Compound	Case	Method	Remark	Result
anatase TiO2 with 1 Al for Ti and 1 F for O in 16 formula units	lowest arrangement found, stress-free, space group Pm, the ideal anatase cell's axes a ≤ b	r²SCAN+rVV10	not checked against measurements; includes local shifts around the defects	mean polar off-centring of titanium along the a axis 0.010 Å; average polar shift of Ti in the b direction 0.000 Å; avg. Ti polar shift ∥ c 0.024 Å; ionic polarization P_ion (nominal charges) 3.9 μC/cm2
anatase TiO2 with 1 Al for Ti and 1 Cl for O in 8 formula units	lowest arrangement found, stress-free, space group P1, the ideal anatase cell's axes a ≤ b	r²SCAN+rVV10	not checked against measurements; includes local shifts around the defects	mean polar off-centring of titanium along the a axis 0.042 Å; average polar shift of Ti in the b direction 0.023 Å; avg. Ti polar shift ∥ c 0.053 Å
SrTiO3/BaZrO3 superlattice (perovskite structure, (001) orientation)	3 and 1 cation planes in turn, stress-free, space group Pc, pseudocubic axes a ≤ b	DFT (LDA)	not checked against measurements; omits the quantum motion that keeps real SrTiO3 non-polar	mean polar off-centring of titanium along the a axis 0.091 Å; average polar shift of Ti in the b direction 0.091 Å; avg. Ti polar shift ∥ c 0.045 Å
TiO2:Sc (rutile, 2 Sc_Ti + 1 V_O in 8 f.u.)	lowest-energy atomic arrangement found, Imm2 after optimization at zero stress, referred to ideal rutile axes a ≤ b	r²SCAN+rVV10	not checked against measurements; undoped rutile TiO2 comes out much too soft; includes local shifts around the defects	mean polar off-centring of titanium along the a axis 0.054 Å; average polar shift of Ti in the b direction 0.054 Å; avg. Ti polar shift ∥ c 0.000 Å; ionic polarization P_ion (nominal charges) 7.6 μC/cm2